Computed values

At the optB88-vdW//rev-vdW-DF2 level, cyclo[CCHCHCHCHCH] adsorbed on Si-terminated Mo3Si(110) precovered with 17.7 Si per nm² (lateral cell area: 1.35 nm²) (remark: the same calculation in rev-vdW-DF2 missed its lab check on clean surfaces; the surface itself rearranges; the search may have missed a lower arrangement of the layer) shows a formation energy referenced to gas-phase CH4 and H2 of 5.90 eV and a change in adsorption energy relative to the clean surface (positive = weaker binding) of -0.17 eV. According to LC-ωPBE-D3(BJ)/SMD//B3LYP-D4, aqueous hydrolysis of the silicon–nitrogen bond by H2O in silicon nitride modeled as the SiF3-N(SiH3)2 cluster (no additional explicit waters, 1 M etchant, associative alternative to the lowest path found) (remark: this method missed its lab check; ωB97M-V's Si-N barriers are far below those from measured etch rates) has a Gibbs energy of activation at 25 °C taken as the largest increase from the reactants or any preceding minimum of 110.2 kJ/mol. At the binary-encounter-Bethe (BEB) theory on G0W0 levels//ωB97X-D3(BJ) level, gaseous Si(CH2tBu)F3 (name: trifluoro(neopentyl)silane) (remark: not checked against measurements) shows an electron energy at the peak of the ionisation cross section of 86 eV. At the r2SCAN level, a Mg–Y defect pair (Mg_Hf–Y_Hf) in HfZrO4 in Pc (polar orthorhombic phase, Hf and Zr in alternate (001) planes, charge -1, atom: O with 1 O at 1.51 Å, 1 Mg at 1.99 Å, 1 Zr at 2.22 Å and 1 Y at 3.05 Å, 2.0 Å from the defect) shows a ground-state partial charge on oxygen from Bader analysis of -0.75 e and a defect-induced change in the Bader charge on oxygen of 0.57 e.